At the MACE-MPA-0+D3(BJ) (machine-learned potential) level, In3P2As (I-4m2) shows an E_f of -0.18 eV atom⁻¹. According to r2SCAN, Ge4SiC3 (P3m1) (remark: doubtful: it includes the strain energy of another functional's geometry) has an E_f of 0.78 eV atom⁻¹. According to LDA, Hf5ZrN6 (P2/m) (remark: doubtful: it includes the strain energy of another functional's geometry) has an E_f of -2.41 eV atom⁻¹. At the PET-OMAD-S (machine-learned potential) level, ordered ZnSe0.4Te0.6 (I-4m2) shows an E_f of -0.49 eV atom⁻¹. At the PBE+D3 level, Ba3Pb2 (P4_32_12) (remark: doubtful: it includes the strain energy of another functional's geometry) shows an E_f of -0.58 eV atom⁻¹. At the MACE-MPA-0 (machine-learned potential) level, VMoSe3Te (P3m1) (remark: doubtful: it includes the strain energy of another functional's geometry) shows an E_f of -0.55 eV atom⁻¹. According to PBEsol+D3(BJ), ordered Mg0.5Zn0.5O (P3m1) (remark: doubtful: it includes the strain energy of another functional's geometry) has an E_f of -2.10 eV atom⁻¹. According to MACE-MPA-0 (machine-learned potential), Co3NiCu3Zn (P-6m2) has an E_f of 0.08 eV atom⁻¹. According to PBE, Sr3Nb2O8 (R-3m) (remark: doubtful: it includes the strain energy of another functional's geometry) has an E_f of -2.93 eV atom⁻¹. According to MACE-MPA-0 (machine-learned potential), MgGeO2 (Amm2) has an E_f of -1.86 eV atom⁻¹. At the PBE level, hexagonal YAlO3 (P63/mmc) shows an E_f of -3.23 eV atom⁻¹. When YAlO3 (perovskite, Pnma) is measured, the formation enthalpy is -1813.4 kJ/mol (298 K). According to MACE-MPA-0 (machine-learned potential), AgAlGe (F-43m) has an E_f of 0.09 eV atom⁻¹.